{"compound": "MnCoNiSi", "space_group": "F-43m", "method": "r2SCAN", "Mn local moment [Bohr magnetons]": 3.55, "Co local moment [Bohr magnetons]": 1.53, "Ni local moment [Bohr magnetons]": 0.76}